Calculated properties

HSE06 run on MgBi4O8 [No. 2] finished: calculated band gap = 2.0 eV
r²SCAN run on BaCdO2 [No. 152], on the lattice of BaZnO2 finished: lowest optical phonon at the zone centre (negative if imaginary) = -34.44 cm⁻¹, mean electronic relative permittivity = 4.414, long-wavelength refractive index (mean over directions) = 2.101, birefringence (extraordinary less ordinary index) = 0.001
PET-OMat-S (machine-learned potential) run on RuCo2GeSi2 [No. 99] finished: lowest optical phonon at the zone centre (negative if imaginary) = 77.96 cm⁻¹
PBEsol run on BaGaSi [No. 47] finished: formation energy = -0.5 eV/atom